Calculated properties

the study of a defect (r2SCAN+rVV10, against HSE06's band edges) predicts that a H interstitial defect in Ca2BiI (R-3m) has a ΔH_f of the defect at E_F = E_VBM + E_g/2 in its most favorable growth limit of 1.09 eV and a formation energy of interstitial H⁺ with the Fermi level at the valence band maximum of 0.96 eV.